{"compound": "Rh/1T-ZrS2 monolayer (single adatom)", "method": "r²SCAN+rVV10", "d_min(adatom–S) at the lowest-energy adsorption site [Å]": 2.31, "Δz from the clean surface's topmost atom, at the most stable binding site [Å]": 0.60, "net Bader charge at the lowest-energy adsorption site [e]": 0.09, "abs(μ_spin) on the adatom (Hirshfeld, lowest site) [Bohr magnetons]": 0.69}